Calculated properties

Q: What does PBE give for a sheet of Si5C3 (remark: doubtful: the cell and its end members may not have kept one structure)?
A: The formation energy with respect to pure C and Si sheets of the same structure is 241.3 meV atom⁻¹.